First-principles data

1. ring-opening step cyclo[CCCH2CH2CCCH2CH]* -> CCH2CH2CCCH2CHC* on the Ir(111) surface: harmonic transition-state theory on optB88-vdW//rev-vdW-DF2 (remark: the same calculation in rev-vdW-DF2 missed its lab check on barriers) log10 of the forward rate constant in s⁻¹ (200 °C) 2.3, log10 of the forward rate constant in s⁻¹ (300 °C) 4.3, log10 of the forward rate constant in s⁻¹ (400 °C) 5.6, log10 of the backward rate constant in s⁻¹ (300 °C) -3.1
2. NHNH* dissociation to NHN* + H* at the (211) surface of rhodium: harmonic transition-state theory on RPBE//rev-vdW-DF2 log10 of the forward rate constant in s⁻¹ (200 °C) 4.6, log10 of the forward rate constant in s⁻¹ (300 °C) 6.2, log10 of the forward rate constant in s⁻¹ (400 °C) 7.3, log10 of the backward rate constant in s⁻¹ (300 °C, per site at unit coverages) 1.9, log10 of the reaction probability per collision from the gas (300 °C) 0.0
3. reaction RuCp2* → Ru(Cp)* + (Cp)* on Ru(0001) precovered with 10.1 H per nm², 1.59 nm² cell: harmonic transition-state theory on RPBE//rev-vdW-DF2 (remark: the search may have missed a lower arrangement of the layer; DFT didn't follow the whole path; may be too fast, as any rise to the separated fragments isn't counted; the reactant is unbound in this method, so this means little) log10 of the forward rate constant in s⁻¹ (200 °C) -4.0, log10 of the forward rate constant in s⁻¹ (300 °C) -1.1, log10 of the forward rate constant in s⁻¹ (400 °C) 0.9
4. Ti(CH2)(CH3)* → Ti(CH3)* + CH2* on the Si-terminated C49-TiSi2(021) surface (a < c < b): harmonic transition-state theory on optB88-vdW//rev-vdW-DF2 (remark: the same calculation in rev-vdW-DF2 missed its lab check on barriers) log10 of the forward rate constant in s⁻¹ (200 °C) 3.9, log10 of the forward rate constant in s⁻¹ (300 °C) 5.5, log10 of the forward rate constant in s⁻¹ (400 °C) 6.6, log10 of the backward rate constant in s⁻¹ (300 °C, per site at unit coverages) 7.0
5. BHOC(CH3)(CHC(CH3)(O))(a) → BOC(CH3)(CHC(CH3)(O))(a) + H(a) on molybdenum(321): harmonic transition-state theory on optB88-vdW//rev-vdW-DF2 (remark: the same calculation in rev-vdW-DF2 missed its lab check on barriers) log10 of the forward rate constant in s⁻¹ (200 °C) 11.5, log10 of the forward rate constant in s⁻¹ (300 °C) 11.9, log10 of the forward rate constant in s⁻¹ (400 °C) 12.1, log10 of the backward rate constant in s⁻¹ (300 °C, per site at unit coverages) 9.4
6. Mo((CH3)3CN)(NH2)* dissociation to Mo(NH2)* + (CH3)3CN* on β-Mo2N(001) (Mo/N-terminated): harmonic transition-state theory on optB88-vdW//rev-vdW-DF2 (remark: the same calculation in rev-vdW-DF2 missed its lab check on barriers; the program warned about an electronic state) log10 of the forward rate constant in s⁻¹ (200 °C) -3.6, log10 of the forward rate constant in s⁻¹ (300 °C) -0.7, log10 of the forward rate constant in s⁻¹ (400 °C) 1.2
7. dissociation of adsorbed AlH3Cl into AlH3* and Cl* on Al-terminated Al3Ti(110): harmonic transition-state theory on RPBE//rev-vdW-DF2 log10 of the forward rate constant in s⁻¹ (200 °C) 9.1, log10 of the forward rate constant in s⁻¹ (300 °C) 9.7, log10 of the forward rate constant in s⁻¹ (400 °C) 10.2, log10 of the backward rate constant in s⁻¹ (300 °C, per site at unit coverages) 10.6
8. decomposition of adsorbed CHC(O)CF(O)O to adsorbed CHCO and adsorbed OCFO on the Cu(111) surface: harmonic transition-state theory on r²SCAN+rVV10//rev-vdW-DF2 (remark: the same calculation in rev-vdW-DF2 missed its lab check on barriers) log10 of the forward rate constant in s⁻¹ (200 °C) 7.9, log10 of the forward rate constant in s⁻¹ (300 °C) 8.8, log10 of the forward rate constant in s⁻¹ (400 °C) 9.4, log10 of the backward rate constant in s⁻¹ (300 °C, per site at unit coverages) -5.9
9. ligand dissociation step Al(L)I* → AlI* + L* (L = N,N'-dimethylacetamidinate) on the Al/Ni-terminated NiAl(110) slab, Me-amd: N,N'-dimethylacetamidinate: harmonic transition-state theory on RPBE//rev-vdW-DF2 (remark: only an estimate, as no saddle converged) log10 of the forward rate constant in s⁻¹ (200 °C) 3.8, log10 of the forward rate constant in s⁻¹ (300 °C) 5.1, log10 of the forward rate constant in s⁻¹ (400 °C) 6.1, log10 of the backward rate constant in s⁻¹ (300 °C, per site at unit coverages) 9.3
10. SiBr3CH3(ads) → SiBr3(ads) + CH3(ads) on hexagonal MoSi2(10-11) (Si termination): harmonic transition-state theory on r²SCAN+rVV10//rev-vdW-DF2 (remark: the same calculation in rev-vdW-DF2 missed its lab check on barriers) log10 of the forward rate constant in s⁻¹ (200 °C) -7.3, log10 of the forward rate constant in s⁻¹ (300 °C) -3.8, log10 of the forward rate constant in s⁻¹ (400 °C) -1.3, log10 of the reaction probability per collision from the gas (300 °C) -16.2
11. CH3NC(CH2)NCH2* → CH3NCCH2* + CH2N* on Si-terminated NiSi2(111): harmonic transition-state theory on RPBE//rev-vdW-DF2 log10 of the forward rate constant in s⁻¹ (200 °C) 4.8, log10 of the forward rate constant in s⁻¹ (300 °C) 6.5, log10 of the forward rate constant in s⁻¹ (400 °C) 7.7, log10 of the backward rate constant in s⁻¹ (300 °C, per site at unit coverages) 5.7
12. the reaction Ta(N(CH3)2)4(NH2)* → Ta(N(CH3)2)4(NH)* + H* on N-terminated ε-TaN(10-11): harmonic transition-state theory on rev-vdW-DF2 (remark: this method missed its lab check on barriers) log10 of the forward rate constant in s⁻¹ (200 °C) 7.4, log10 of the forward rate constant in s⁻¹ (300 °C) 8.3, log10 of the forward rate constant in s⁻¹ (400 °C) 9.0, log10 of the backward rate constant in s⁻¹ (300 °C, per site at unit coverages) -5.7